Simulation summary

orthorhombic HfSnS3 (Pnma), gap: G0W0, wavelength: 589, thickness: 500 by r2SCAN with independent particles and G0W0's gap -> spread of the absorption onset energy E_onset between polarisations 0.66 eV, absorption coefficient at 589 nm 0.00 per μm, theoretical maximum solar cell efficiency for a film 500 nm thick 10.2 %, electronic contribution to the relative permittivity at the independent-particle level 7.18
MgCdGeSe4 (Pnma), gap: G0W0, wavelength: 589, thickness: 500 by r2SCAN with independent particles and G0W0's gap -> spread of the absorption onset energy E_onset between polarisations 0.21 eV, absorption coefficient at 589 nm 0.00 per μm, theoretical maximum solar cell efficiency for a film 500 nm thick 5.2 %, electronic contribution to the relative permittivity at the independent-particle level 6.41
triclinic Sr3Ca2SnS6 (P1), gap: HSE06, wavelength: 589, thickness: 500 by r2SCAN with independent particles and HSE06's gap -> spread of the absorption onset energy E_onset between polarisations 0.49 eV, absorption coefficient at 589 nm 0.00 per μm, theoretical maximum solar cell efficiency for a film 500 nm thick 7.0 %, electronic contribution to the relative permittivity at the independent-particle level 5.46
hexagonal SrAs (P-62m), gap: HSE06, wavelength: 589, thickness: 500 by r2SCAN+rVV10 with independent particles and HSE06's gap -> spread of the absorption onset energy E_onset between polarisations 0.15 eV, absorption coefficient at 589 nm 2.27 per μm, theoretical maximum solar cell efficiency for a film 500 nm thick 6.1 %, electronic contribution to the relative permittivity at the independent-particle level 7.45
beta-B2O3 (Cmc21), gap: HSE06, wavelength: 589, thickness: 500 by r2SCAN with independent particles and HSE06's gap -> spread of the absorption onset energy E_onset between polarisations 0.24 eV, absorption coefficient at 589 nm 0.00 per μm, electronic contribution to the relative permittivity at the independent-particle level 2.77, Abbe number 119.0
hexagonal Ba3SrTa2O9 (P63/m), gap: G0W0, wavelength: 233, thickness: 500 by r2SCAN+rVV10 with independent particles and G0W0's gap -> spread of the absorption onset energy E_onset between polarisations 0.19 eV, absorption coefficient at 233 nm 0.00 per μm, electronic contribution to the relative permittivity at the independent-particle level 3.57, Abbe number 49.3
Sr19Sn5Te24 (Pm), gap: HSE06, wavelength: 589, thickness: 500 by r2SCAN+rVV10 with independent particles and HSE06's gap -> spread of the absorption onset energy E_onset between polarisations 1.15 eV, absorption coefficient at 589 nm 9.01 per μm, theoretical maximum solar cell efficiency for a film 500 nm thick 30.1 %, electronic contribution to the relative permittivity at the independent-particle level 7.80
orthorhombic Si4OCl4 (Amm2) by r2SCAN+D4 with independent particles and HSE06's gap -> spread of the absorption onset energy E_onset between polarisations 2.27 eV